DFT results

[PBEsol] (010) Zr₂Ti₂VN₅ surface [#44], 4.4-Å-thick slab: net moment = 0.05 μB per atom